| Formula | Case | Method | Remark | Free-surface segregation energy from an interstitial site in bulk MoSi2 (negative if bound) (solute on the MoSi2 fracture surface) [eV] |
|---|---|---|---|---|
| interstitial N at the coincidence interface of tetragonal MoSi2(110) with N-terminated WC-type TaN(0001) | one solute atom per 0.71 nm², matched at 4:9 surface cells, rotated by 0.1°, TaN strained by 2.8% and 2.5% | r2SCAN meta-GGA | not checked against measurements; an idealized interface, with no sites tried inside the TaN; the fracture surfaces are metastable; the host has moments that may be an artifact | -5.09 |